Simulation summary

Within r2SCAN+U, triclinic Sr16Mn7HfMo8O48 (P-1) (remark: the magnetic order is undecided) is found to have a magnetic moment of 0.04 μB/atom.
tetragonal LaIr2Ga2 (P4/nmm) was studied in PBEsol, where its magnetic moment equals 0.00 μB/atom.
Within r²SCAN, monoclinic PmS2 (P2_1/c) (remark: 4f moments left out) is found to have a magnetic moment of 0.00 μB/atom.
Within r²SCAN, monoclinic LaMo2SbO9 (C2/c) is found to have a magnetic moment of 0.00 μB/atom.
Within r²SCAN, rhombohedral zinc orthostannate (Zn2SnO4) (R-3) is found to have a magnetic moment of 0.00 μB/atom.
orthorhombic Ta13Sn3 (Amm2) was studied in r²SCAN, where its magnetic moment equals 0.00 μB/atom.
Within r²SCAN, orthorhombic RaB2O4 (Pbcn) is found to have a magnetic moment of 0.00 μB/atom.
cubic La3MgO (Pm-3m) was studied in r2SCAN+rVV10, where its magnetic moment equals 0.00 μB/atom.
rhombohedral Na3LuF6 (R3) was studied in r2SCAN0, where its magnetic moment equals 0.00 μB/atom.
orthorhombic Mn2Pt5Al (Cmmm) was studied in r²SCAN, where its magnetic moment equals 1.15 μB/atom.
monoclinic Ca2AgSn2 (C2/m) was studied in r²SCAN, where its magnetic moment equals 0.00 μB/atom.
triclinic Ca7Pd8GaTe8O48 (P1) was studied in r²SCAN (remark: the magnetic order is undecided), where its magnetic moment equals 0.01 μB/atom.
Within HSE06, orthorhombic In2SnO5 (Cmcm) is found to have a magnetic moment of 0.00 μB/atom.
Within r²SCAN, Sc4V23PdGe24 (C2) is found to have a magnetic moment of 0.00 μB/atom.
Within r²SCAN, monoclinic Ba2Zr3S8 (C2/m) is found to have a magnetic moment of 0.00 μB/atom.
Li4MnW3O12 (P2) was studied in r2SCAN+U, where its magnetic moment equals 0.00 μB/atom.
BiSc6Se3 (P21/m) was studied in r²SCAN, where its magnetic moment equals 0.00 μB/atom.
monoclinic titanium(IV) carbonate (Ti(CO3)2) (P2_1/c) was studied in r2SCAN+rVV10, where its magnetic moment equals 0.00 μB/atom.
triclinic CuHg3Cd8Te12 (P1) was studied in r2SCAN+rVV10, where its magnetic moment equals 0.00 μB/atom.
rhombohedral Mg24Zn8Te31S (R3m) was studied in HSEsol, where its magnetic moment equals 0.00 μB/atom.
LaScAu (P4/nmm) was studied in r2SCAN+rVV10, where its magnetic moment equals 0.00 μB/atom.
Within r²SCAN, hexagonal La2RhSi3 (P6/mmm) is found to have a magnetic moment of 0.00 μB/atom.
Within r2SCAN+U, monoclinic manganese dihydrogen diphosphate (MnH2P2O7) (C2/c) is found to have a magnetic moment of 0.00 μB/atom.
orthorhombic AgGaTeSe (I2_12_12_1) was studied in HSE06+D3, where its magnetic moment equals 0.00 μB/atom.
Within r²SCAN, rhombohedral NaPt4S8 (R-3m) is found to have a magnetic moment of 0.00 μB/atom.
Within r²SCAN, cubic V7Pt (Im-3m) is found to have a magnetic moment of 0.00 μB/atom.
Within r²SCAN, rhombohedral Rh10GeAs4 (R-3m) is found to have a magnetic moment of 0.00 μB/atom.
monoclinic Cu16MgHg7Ge8S32 (Cm) was studied in r2SCANh, where its magnetic moment equals 0.00 μB/atom.
NiMn2S4 (Fd-3m) was studied in r²SCAN, where its magnetic moment equals 0.86 μB/atom.
Within HSE06, TiTaN3 (P21/c) is found to have a magnetic moment of 0.00 μB/atom.
monoclinic SnSi2As3 (C2/m) was studied in optB86b-vdW, where its magnetic moment equals 0.00 μB/atom.
Within r²SCAN, Gd4Mg3Co2 (P2/m) is found to have a magnetic moment of 3.23 μB/atom.